{"formula": "monoclinic HfO2", "sg": "P21/c", "case": "S on O's site next to Sc on Hf's site, charge 0, spin 1/2, on the O site with 3 Hf at a mean 2.08 Å, about C1 symmetry, nucleus: O with 3 Hf at 2.07 to 2.13 Å, 2.62 Å from the atom with the most spin", "xc": "r²SCAN on HSE06 geometries", "remark": "this charge is never the stable one; in a test radical the isotropic part was over 25% off the all-electron value", "isotropic ¹⁷O HFCC [MHz]": -6.12, "axial component of the ¹⁷O hyperfine tensor, (A∥ − A_iso)/2 [MHz]": -4.45}
{"formula": "θ-Al2O3", "sg": "C2/m", "case": "F on O's site next to Mg on Al's site, charge -1, spin 1/2, on the O site with 3 Al at a mean 1.83 Å and the Al site with 6 O at a mean 1.93 Å, about C1 symmetry, nucleus: O with 4 Al at 1.80 to 1.98 Å, 1.8 Å from the atom with the most spin", "xc": "r²SCAN on HSE06 geometries", "remark": "this charge is never the stable one; in a test radical the isotropic part was over 25% off the all-electron value", "isotropic ¹⁷O HFCC [MHz]": -78.5, "axial component of the ¹⁷O hyperfine tensor, (A∥ − A_iso)/2 [MHz]": -5.18}
{"formula": "rutile GeO2", "sg": "P42/mnm", "case": "Tc on Ge's site, charge -1, spin 1, about D2h symmetry, nucleus: O with 3 Ge at 1.87 to 1.92 Å, 3.94 Å from the atom with the most spin, mean of 8 alike", "xc": "PBEsol on HSE06 geometries", "isotropic ¹⁷O HFCC [MHz]": -1.28, "axial component of the ¹⁷O hyperfine tensor, (A∥ − A_iso)/2 [MHz]": -0.30, "electric quadrupole interaction constant eQV_zz/h of O-17 [MHz]": 7.73, "Voronoi spin population of the atom [electrons]": 0.002}
{"formula": "β-Ga2O3", "sg": "C2/m", "case": "Ca on Ga's site next to interstitial Li, charge +1, spin 1/2, on the Ga site with 6 O at a mean 2.00 Å, about C1 symmetry, nucleus: O with 3 Ga at 1.84 to 1.97 Å, 2.78 Å from the atom with the most spin", "xc": "DD-PBE0 on HSE06 geometries", "isotropic ¹⁷O HFCC [MHz]": -14.3, "axial component of the ¹⁷O hyperfine tensor, (A∥ − A_iso)/2 [MHz]": -10.8, "electric quadrupole interaction constant eQV_zz/h of O-17 [MHz]": 4.28, "Voronoi spin population of the atom [electrons]": 0.059}
{"formula": "bixbyite In2O3", "sg": "Ia-3", "case": "Al on In's site next to Mo on In's site, charge +2, spin 1/2, on the In site with 6 O at a mean 2.18 Å and the In site with 6 O at a mean 2.19 Å, about C1 symmetry, nucleus: O with 1 Mo at 1.94 Å and 3 In at 2.23 to 2.35 Å, 1.94 Å from the atom with the most spin", "xc": "hybrid DFT (HSE06)", "isotropic ¹⁷O HFCC [MHz]": -2.79, "axial component of the ¹⁷O hyperfine tensor, (A∥ − A_iso)/2 [MHz]": -8.27, "electric quadrupole interaction constant eQV_zz/h of O-17 [MHz]": 1.92, "asymmetry of the EFG tensor": 0.14, "Voronoi spin population of the atom [electrons]": 0.052, "net p-electron spin within the atom's projector augmented-wave sphere [electrons]": 0.024}
{"formula": "A-type lanthanum oxide", "case": "Fe on the La site (FeLa), charge 0, spin 5/2, about C3v symmetry, nucleus: O with 5 La at 2.41 to 2.82 Å, 3.53 Å from the atom with the most spin, mean of 3 alike", "xc": "PBEsol on HSE06 geometries", "isotropic ¹⁷O HFCC [MHz]": -0.16, "axial component of the ¹⁷O hyperfine tensor, (A∥ − A_iso)/2 [MHz]": -0.32, "electric quadrupole interaction constant eQV_zz/h of O-17 [MHz]": 1.32, "Voronoi spin population of the atom [electrons]": 0.005}
{"formula": "HfZrO4", "sg": "Pc", "case": "Cr on Hf's site, polar orthorhombic phase, Hf and Zr in alternate (001) planes, charge +1, spin 1/2, about C1 symmetry, nucleus: O with 1 Cr at 1.86 Å and 2 Zr at 2.10 to 2.21 Å, 1.86 Å from the atom with the most spin", "xc": "r²SCAN on HSE06 geometries", "remark": "may be spin-contaminated; in a test radical the isotropic part was over 25% off the all-electron value", "isotropic ¹⁷O HFCC [MHz]": -3.03, "axial component of the ¹⁷O hyperfine tensor, (A∥ − A_iso)/2 [MHz]": -9.06}
{"formula": "cassiterite (tin dioxide)", "case": "Ta–Al defect pair (TaSn–AlSn), charge +1, spin 1/2, about Cs symmetry, nucleus: O with 1 Al at 2.03 Å and 2 Sn at 2.21 to 2.25 Å, with the most spin", "xc": "PBEsol on HSE06 geometries", "isotropic ¹⁷O HFCC [MHz]": -18.3, "axial component of the ¹⁷O hyperfine tensor, (A∥ − A_iso)/2 [MHz]": -66.1, "electric quadrupole interaction constant eQV_zz/h of O-17 [MHz]": -3.23, "Voronoi spin population of the atom [electrons]": 0.460}
{"formula": "α-quartz SiO2", "sg": "P3221", "case": "C on Si's site next to interstitial Na, charge 0, spin 1/2, about C1 symmetry, nucleus: O with 1 C at 1.32 Å and 1 Si at 1.61 Å, 1.32 Å from the atom with the most spin", "xc": "hybrid DFT (HSE06)", "isotropic ¹⁷O HFCC [MHz]": -84.1, "axial component of the ¹⁷O hyperfine tensor, (A∥ − A_iso)/2 [MHz]": -14.9, "electric quadrupole interaction constant eQV_zz/h of O-17 [MHz]": -10.3, "asymmetry of the EFG tensor": 0.16, "Voronoi spin population of the atom [electrons]": 0.090, "s-orbital spin population in the atom's PAW sphere [electrons]": 0.009}
{"formula": "zircon-type hafnium silicate", "case": "La–La defect pair (LaHf–LaHf), charge -1, spin 1/2, about C2h symmetry, nucleus: O with 1 Si at 1.62 Å and 2 Hf at 2.06 to 2.33 Å, 6.27 Å from the atom with the most spin, mean of 2 alike", "xc": "PBEsol on HSE06 geometries", "isotropic ¹⁷O HFCC [MHz]": -2.60, "axial component of the ¹⁷O hyperfine tensor, (A∥ − A_iso)/2 [MHz]": -4.61, "electric quadrupole interaction constant eQV_zz/h of O-17 [MHz]": -2.46, "Voronoi spin population of the atom [electrons]": 0.029}
{"formula": "tetragonal strontium titanate", "case": "Re on the Ti site (ReTi), charge 0, spin 3/2, about C4h symmetry, nucleus: O with 1 Ti at 1.93 Å, 1 Re at 1.99 Å and 4 Sr at 2.78 to 2.80 Å, 1.99 Å from the atom with the most spin, mean of 6 alike", "xc": "r²SCAN on HSE06 geometries", "remark": "some of the distortion may be the host's own; in a test radical the isotropic part was over 25% off the all-electron value", "isotropic ¹⁷O HFCC [MHz]": -2.55, "axial component of the ¹⁷O hyperfine tensor, (A∥ − A_iso)/2 [MHz]": 1.73}
{"formula": "tetragonal ZrSiO4 (zirconium silicate)", "sg": "I41/amd, no. 141", "case": "silicon–oxygen divacancy (VSi–VO), charge -1, spin 1/2, about C1 symmetry, nucleus: O with 2 Zr at 2.07 to 2.15 Å and 1 O at 2.23 Å, with the most spin", "xc": "r²SCAN on HSE06 geometries", "remark": "this charge is never the stable one; in a test radical the isotropic part was over 25% off the all-electron value", "isotropic ¹⁷O HFCC [MHz]": -109, "axial component of the ¹⁷O hyperfine tensor, (A∥ − A_iso)/2 [MHz]": -127}
{"formula": "cubic yttrium oxide", "case": "F–F defect pair (FO–FO), charge +1, spin 1/2, about C1 symmetry, nucleus: O with 4 Y at 2.19 to 2.33 Å, 2.19 Å from the atom with the most spin", "xc": "r²SCAN on HSE06 geometries", "remark": "this charge is never the stable one; in a test radical the isotropic part was over 25% off the all-electron value", "isotropic ¹⁷O HFCC [MHz]": -15.6, "axial component of the ¹⁷O hyperfine tensor, (A∥ − A_iso)/2 [MHz]": -2.56}
{"formula": "rutile TiO2", "sg": "P42/mnm", "case": "F on O's site next to F on O's site, charge +1, spin 1/2, about C1 symmetry, nucleus: O with 3 Ti at 1.88 to 2.03 Å, 2.03 Å from the atom with the most spin", "xc": "DD-PBE0 on HSE06 geometries", "remark": "this charge is never the stable one", "isotropic ¹⁷O HFCC [MHz]": 5.30, "axial component of the ¹⁷O hyperfine tensor, (A∥ − A_iso)/2 [MHz]": -2.38, "Voronoi spin population of the atom [electrons]": 0.012}
{"formula": "monoclinic ZrO2", "sg": "P21/c", "case": "Pb on Zr's site, charge -1, spin 1/2, about C1 symmetry, nucleus: O with 3 Zr at 2.13 to 2.23 Å and 1 Pb at 2.38 Å, 2.38 Å from the atom with the most spin", "xc": "PBEsol on HSE06 geometries", "remark": "this charge is never the stable one", "isotropic ¹⁷O HFCC [MHz]": -24.2, "axial component of the ¹⁷O hyperfine tensor, (A∥ − A_iso)/2 [MHz]": -9.58, "electric quadrupole interaction constant eQV_zz/h of O-17 [MHz]": -1.06, "Voronoi spin population of the atom [electrons]": 0.069}
{"formula": "wurtzite ZnO", "sg": "P63mc", "case": "Cu on Zn's site next to In on Zn's site, charge +1, spin 1/2, about C1 symmetry, nucleus: O with 2 Zn at 1.99 Å, 1 In at 2.03 Å and 1 Cu at 2.14 Å, 2.14 Å from the atom with the most spin", "xc": "hybrid DFT (HSE06)", "remark": "rough, as it's sensitive to the k-mesh", "isotropic ¹⁷O HFCC [MHz]": 0.61, "axial component of the ¹⁷O hyperfine tensor, (A∥ − A_iso)/2 [MHz]": -1.31}
{"formula": "monoclinic InGaZnO4 (IGZO)", "sg": "P2/m, no. 10", "case": "Rh on the Ga site (RhGa), Ga and Zn ordered in rows, charge 0, spin 1, about Cs symmetry, nucleus: O with 1 Rh at 2.01 Å and 3 In at 2.21 to 2.24 Å, 2.01 Å from the atom with the most spin", "xc": "r²SCAN on HSE06 geometries", "remark": "in a test radical the isotropic part was over 25% off the all-electron value", "isotropic ¹⁷O HFCC [MHz]": -2.05, "axial component of the ¹⁷O hyperfine tensor, (A∥ − A_iso)/2 [MHz]": 1.98}
{"formula": "B1 magnesium oxide", "case": "N–B defect pair (NO–BMg), charge -1, spin 1/2, about Cs symmetry, nucleus: O with 5 Mg at 1.95 to 2.05 Å, 2.81 Å from the atom with the most spin", "xc": "r²SCAN on HSE06 geometries", "remark": "this charge is never the stable one; in a test radical the isotropic part was over 25% off the all-electron value", "isotropic ¹⁷O HFCC [MHz]": -33.8, "axial component of the ¹⁷O hyperfine tensor, (A∥ − A_iso)/2 [MHz]": -4.51}